Simulation summary

r2SCAN+rVV10 run on CdIn4Sb4S (R3m), (11-20) surface finished: specific surface energy = 0.50 J/m2
r2SCAN+rVV10 run on CaTe2O5 (P21/c) finished: E_f = -1.80 eV per atom